First-principles data

When a Si dangling bond (backed by three C) with added SH near the interface of SiO2 on the polar faces of 4H-SiC (0.8 Å into the 4H-SiC from interface 1, the Si face, (0001), of 4H-SiC against SiO2) is calculated with HISS (remark: one site in one model; a lower structure may be missing; the passivant also bonds to other atoms; the same calculation in HSE06 missed its lab check), the (+1/0) charge transition level above the VBM of 4H-SiC is 0.49 eV.